Computed values

DFT-LDA run on InIr2Nb2(100) surface (P4/mbm, no. 127), 3.8 Å film finished: WF = 4.70 eV
DFT (PBEsol) run on AlCuPtTi2 (Amm2, no. 38) finished: density of states N(E) averaged over approximately EF ± 0.4 eV = 0.967 states/eV per atom